Computed values

the MgCd4S4Te (100) surface in I-4m2, #119 (4.3 Å thick layer) was studied in WC (remark: doubtful: it includes the strain energy of another functional's geometry), where its surface energy equals 0.4 J/m².

Within MACE-MPA-0 (machine-learned potential), the HfTiGe2Si2 (110) surface in F222, #22 (8.6 Å thick layer) is found to have a surface energy of 1.8 J/m².